Simulation summary

Task: estimate the derived from the RPA on formation and cohesion (on PBEsol's orbitals) result for Mg₃Ru₅PdSn₃ [I4̄m2, no. 119].
Answer: RPA formation energy per Mg atom -1.11 eV